{"formula": "Al5InN6", "sg": "P3m1", "case": "-3% biaxial strain in (0001), no Poisson relaxation", "xc": "PET-MAD-S 1.6 (machine-learned potential)", "strain energy [meV per atom]": 29.75, "average in-plane stress (σ_xx + σ_yy)/2 (tensile > 0) [GPa]": -15.22}